DFT results

| Crystal | Space group | Case | Theory | Result |
|---|---|---|---|---|
| Mo$_{0.641}$W$_{0.359}$S$_2$ | R3m | random substitutional alloy | r2SCAN+rVV10 | mixing energy per atom (ΔE$_{mix}$) -1.5 meV/atom; interaction parameter Ω -0.020 eV per shared site; ρ$_{calc}$ 5.87 g/cc; departure of the cell volume from Vegard's law (positive if larger) 0.0 % |
| CaRu$_{0.25}$Rh$_{0.75}$O$_3$ | Pnma | random substitutional alloy | r2SCAN | mixing energy per atom (ΔE$_{mix}$) -19.4 meV/atom; interaction parameter Ω -0.517 eV per shared site; net spin magnetic moment per atom 0.25 μB/atom; ρ$_{calc}$ 5.60 g/cc; departure of the cell volume from Vegard's law (positive if larger) 0.2 % |
| Sr$_3$VTiO$_7$ | I4/mmm | random substitutional alloy | r2SCAN+U | mixing energy per atom (ΔE$_{mix}$) -3.5 meV/atom; interaction parameter Ω -0.085 eV per shared site; net spin magnetic moment per atom 0.00 μB/atom; ρ$_{calc}$ 5.13 g/cc; departure of the cell volume from Vegard's law (positive if larger) 0.0 % |
| ZnSi$_{0.375}$Ge$_{0.625}$N$_2$ | Pna2$_1$ | random substitutional alloy | r2SCAN | mixing energy per atom (ΔE$_{mix}$) 6.3 meV/atom; interaction parameter Ω 0.108 eV per shared site; ρ$_{calc}$ 5.67 g/cc; departure of the cell volume from Vegard's law (positive if larger) 0.0 % |